{"formula": "copper iron rhodium oxide Cu3FeRh4O9", "sg": "P-6m2, no. 187", "case": "start: r²SCAN+U", "xc": "G0W0@r2SCAN+U", "band gap by G0W0 from r2SCAN+U [eV]": 1.35, "least direct gap within one spin by G0W0 from r2SCAN+U [eV]": 1.36, "splitting of the conduction edge between the spins by G0W0 from r2SCAN+U [eV]": 0.00, "splitting of the valence edge between the spins by G0W0 from r2SCAN+U [eV]": 0.00}